Computed values

Formula, Symmetry, Functional, Remark, Enthalpy of mixing ΔH_mix from the I4/m end members Sr2ZrTiO6 and Pb2ZrTiO6 [meV per atom]
SrPbZrTiO6, I-4, HSE06 hybrid DFT, doubtful: it includes the strain energy of another functional's geometry, -0.745